formula, case, theory, remark, sublimation energy at 0 K without ZPE [kJ/mol], "latent heat of sublimation at 298 K, estimated by subtracting 2RT from the static energy [kJ/mol]", intermolecular cohesive energy (molecules fixed in their crystal conformation) [kJ/mol], energy change on relaxing an isolated molecule from its crystal geometry [kJ/mol]
solid In(C6H14PSe2)3 (C6H14PSe2 has SMILES CC(C)P(=[Se])([Se-])C(C)C), "molecular crystal, SG P21/c, 4 f.u./primitive cell, hypothetical packing modeled on the Ga analog", rev-vdW-DF2, this method missed its lab check on differences between like compounds; this functional's sublimation energies depend on the pseudopotentials, 189.4, 184.4, 225.8, -36.4
sublimation Hf2(dmap)2(OiPr)6(s) → Hf2(dmap)2(OiPr)6(g), "hypothetical P-1 molecular crystal with the packing of its Zr counterpart, primitive cell with Z = 2, disorder represented by an ordered model", rev-vdW-DF2, this method missed its lab check on differences between like compounds; this functional's sublimation energies depend on the pseudopotentials, 164.0, 159.0, 170.9, -6.9